## BaPd(SeO3)2 (space group C2/m)
r2SCAN results
D_calc: 4.84 g/cm3
E_compound − E_competing phases: 3 meV per atom
E_coh: 4.21 eV atom⁻¹

## Ac2Th5Ni12 (space group P6/mmm)
r2SCAN+rVV10 results
D_calc: 10.08 g/cm3
E_coh: 5.49 eV atom⁻¹
DOS at the Fermi level: 0.975 per eV per atom